Simulation summary

compound	symmetry	system	method	remark	result
niobium nitride (NbN)	P-6m2	vacancy-mediated Cu diffusion, N-substitutional, in a pair with V_N, rich limits at Δμ_i = 0 or zero vacancy formation energy, whichever is reached first, without other compounds	optB86b-vdW on r²SCAN geometries	the same calculation in r2SCAN missed its lab check; diffusion in real samples may be far faster	activation energy of diffusion with equilibrium vacancies, Nb-rich 3.91 eV; activation energy of diffusion with equilibrium vacancies, N-rich 6.58 eV
4H-SiC(0001) surface with each topmost Si atom terminated by one OH group	-	band of the O-H stretch of hydrogen-bonded OH bonded to Si (one mode per cell) at the reacting site after the step O-H* + SiMe3(NMe2) → O-SiMe3* + HNMe2, computational cell 1.0 nm² in area	DFT (PBEsol)	an idealized termination; the product may have lower forms	harmonic frequency 3563 cm-1
outward migration of atomic oxygen at the silicon-terminated (10-12) surface of TaSi2	-	O coverage 4.9 atoms/nm² (5 per cell), most weakly bound atom moving from its most stable subsurface site (depth ≤ 2.15 Å) to its most stable surface site, the rest staying adsorbed	rev-vdW-DF2	not checked against measurements; the saddle leads to a state with a displaced host atom	overall activation energy (no ZPE) 0.52 eV; ZPE correction to the activation energy -0.04 eV; rate prefactor ν at 300 °C 9.6e+12 s⁻¹
gas-phase dissociative electron attachment e⁻ + Ru(CO)2(CNMe) → Ru(CO)2 + CNMe⁻ (as loosely held pieces)	-	CNMe: methyl isocyanide	CCSD(T)//ωB97X-D3(BJ)	not checked against measurements	thermochemical threshold at 0 K 2.05 eV
aqueous conversion of [Ce(SO4)(H2O)7]⁺ (dodecahedral, doublet, ligand bound by 1 sulfuryl O) to [Ce(SO4)(H2O)8]⁺ (tricapped trigonal prismatic, doublet, ligand bound by 1 sulfuryl O)	-	balanced by liquid water; ligand, in any protonation state: sulfate	PBE0-D3(BJ)/SMD//B3LYP-D4 with no outer waters	not checked against measurements	standard Gibbs energy change at 25 °C 9.4 kJ mol⁻¹
a-InGaZnO (In:Ga:Zn = 10:1:1)	-	O atom (bonded to 2 In, 1 Ga and 1 Zn; 2.92 Å from the defect) at an O vacancy holding one H (charge -1; as H on metal; the missing O was bonded to 3 In; nearest metals Ga at 1.6 Å, In at 2.1 Å, In at 2.1 Å, In at 2.2 Å and In at 3.9 Å)	LAK on r²SCAN geometries	such values missed their lab check; a learned potential made the glass; it may ionize in a larger cell; metals trap two of the electrons, and in HSE06 such forms are almost never as stable as charge +1	nuclear quadrupole coupling constant C_Q of ¹⁷O 2.33 MHz
a single Ru adatom on TiN(111), with a full layer of F in the places of the next N	-	-	transition-state theory on RPBE with r²SCAN+rVV10's prefactor	the same calculation in r2SCAN+rVV10 missed its lab check on barriers; an idealized termination	hop frequency per pathway in the easiest direction at 25 °C 7.3e-07 s⁻¹; hop frequency per pathway in the easiest direction at 100 °C 0.0045 s⁻¹; hop frequency per pathway in the easiest direction at 250 °C 96 s⁻¹; hop frequency per pathway in the easiest direction at 400 °C 24000 s⁻¹
ditantalum nitride (Ta2N)	P-31m	vacancy-mediated Si diffusion, substitutional on the Ta site, paired with V_Ta	optB86b-vdW on r²SCAN geometries	the same calculation in r2SCAN missed its lab check	activation energy of diffusion at a fixed vacancy concentration 2.39 eV